First-principles data

orthorhombic TiSe (titanium monoselenide) (Pnma), (001) surface, 9.4 Å slab / PBE / surface energy γ 1.0 J m⁻²
rhombohedral CdMg4SeTe4 (R-3m) / LDA / density of states within about 0.4 eV of the Fermi energy 0.182 states/eV per atom
tetragonal In2GaAlSb4 (P-4m2) / PBE (remark: doubtful: it includes the strain energy of another functional's geometry) / E_f -0.1 eV atom⁻¹
tetragonal molybdenum dioxide, neutral missing Mo atom, supercell of 24 atoms, under oxygen-rich conditions / LDA (remark: doubtful: it includes the strain energy of another functional's geometry) / ΔE_f -5.7 eV
orthorhombic ZrTiO4 (zirconium titanate) (Pmn21), (100) surface, 5.8 Å slab / PBEsol / CBM depth below vacuum 3.4 eV
hexagonal TaMoS4 (P-6m2), In on the Mo site, 1 in every 4 substituted / PBE+D3(BJ) / energy of substitution 4.8 eV
tetragonal MnAu2 (I4/mmm), (001) surface, 4.3 Å slab / PBEsol / magnetic moment per atom 1.5 Bohr magnetons per atom
orthorhombic MoReS4 (Pmma), sheet, 1L nanosheet / vdW-DF2 / E_f -0.7 eV atom⁻¹